1. AcAs in P63/mmc: r2SCAN+rVV10 density 7.45 g/cm³, energy above competing phases 200 meV/atom, cohesive energy 5.03 eV/atom
2. trigonal Rh(CO<sub>2</sub>)(CO<sub>3</sub>) in P3, #143: r2SCAN+rVV10 net moment 0.00 μB/atom
3. ε-FeO(OH): r2SCAN+U+rVV10 energy of formation -1.49 eV/atom; vs experiment: FeO(OH) (goethite (α), Pnma): formation enthalpy = -1.449 eV/atom (298 K)
4. monoclinic In<sub>3</sub>BiTe in P2<sub>1</sub>/m, #11: r2SCAN+rVV10 energy of formation -0.11 eV/atom
5. orthorhombic LiSi<sub>3</sub>N<sub>4</sub> in Pbcn, #60: r2SCAN meta-GGA shear modulus 119 GPa, Young's modulus 287 GPa
6. rhombohedral AgSbSe<sub>2</sub> in R-3m, #166: r2SCAN+rVV10 density 6.87 g/cm³, energy above competing phases 11 meV/atom, cohesive energy 3.06 eV/atom; vs experiment: density = 6.6 g/cm³ (rhombohedral)
7. orthorhombic MnGa<sub>2</sub>Si<sub>3</sub> in Cmmm, #65: r2SCAN meta-GGA (remark: the magnetic order is undecided) largest atomic moment 3.37 μB, magnetisation 0.12 T, size of the spin polarisation at Fermi level 2 %, lead of parallel spins over the best other order -17 meV per magnetic atom
8. orthorhombic Co<sub>2</sub>Be (013) surface in Pnma, #62: r2SCAN meta-GGA surface energy 2.32 J/m2